Calculated properties

Calculations on Co2O3 (space group Ia-3) (fixed Mn2O3 cell) with GGA-PBEsol yield a D(E) averaged from about 0.4 eV below to about 0.4 eV above EF of 0.952 states/eV per atom, a spin polarization ratio near the Fermi energy of -52.08 % and a highest spin moment of any atom of 1.612 μ_B.
With HSE, we obtain for SnC8Si3 (space group P3m1) a D(E) averaged from about 0.4 eV below to about 0.4 eV above EF of 0.074 states/eV per atom.
With r²SCAN, we obtain for TaMo15 (space group Pm-3m) (biaxial ε∥ = +1.5%, (001) plane) a D(E) averaged from about 0.4 eV below to about 0.4 eV above EF of 0.574 states/eV per atom and a mean in-plane stress σ∥ (positive = tensile) of 8.068 GPa.
Calculations on YIrAgAl5 (space group C2/m) with GGA-PBEsol yield a D(E) averaged from about 0.4 eV below to about 0.4 eV above EF of 0.344 states/eV per atom.